Simulation summary

amorphous InGaZnO4 quenched at 270 K/ps, In atom (neighbours O at 2.16, 2.17, 2.18, 2.18 and 2.24 Å; nearest metal Ga at 2.87 Å; 2.14 Å from the defect) at an O vacancy (charge +1; the missing O was bonded to 3 In and 1 Ga; nearest metals In at 1.5 Å, In at 2.1 Å, In at 2.4 Å, Ga at 2.8 Å and In at 3.6 Å) by LAK on r²SCAN geometries (remark: not checked against measurements; a learned potential made the glass; the isotropic part lacks core polarization; this form is never the stable one in HSE06) → isotropic ¹¹⁵In HFCC 2049 MHz, ¹¹⁵In A-tensor principal value (smallest by absolute value) 1974 MHz, ¹¹⁵In A-tensor principal value (middle by absolute value) 1982 MHz, ¹¹⁵In A-tensor principal value (largest by absolute value) 2191 MHz